Computed values

crystal & symmetry & case & functional & a-axis lattice constant [Å] & lattice parameter b [Å] & length of lattice vector c [Å] & ρ$_{calc}$ [g/cc] & mean distance to the closest neighbouring atom [Å] & shortest Ga nearest-neighbour distance [Å] \\
\hline
GaIn3As4 & P2/m & at 3 GPa & DFT (r2SCAN) & 6.623 & 3.859 & 6.708 & 6.915 & 2.725 & 2.686 \\